LAK on r²SCAN geometries gives an O atom (bonded to 1 Ga and 3 Zn; 2.89 Å from the defect) at an O vacancy (charge +2; the missing O was bonded to 1 Ga and 2 Zn; nearest metals Zn at 2.0 Å, Zn at 2.0 Å, Ga at 2.6 Å, Ga at 2.9 Å and In at 3.7 Å) in a-InGaZnO4 (remark: such values missed their lab check; a learned potential made the glass; includes a lasting rearrangement of the glass) a ¹⁷O QCC (C_Q) of -1.83 MHz.